Calculated properties

Crystal	Space group	System	Theory	Average nearest-neighbor distance around Pd (CN = 10) [Å]
orthorhombic PdPtGeSi	No. 31	2 + 2 superlattice	PBE	2.725